Calculated properties

Ba3O9WY2 (space group Immm, orthorhombic) | r²SCAN | Eg (r2SCAN, no SOC) 2.42 eV
BaSe3Si (space group C2/m, monoclinic) | r²SCAN | Eg (r2SCAN, no SOC) 2.50 eV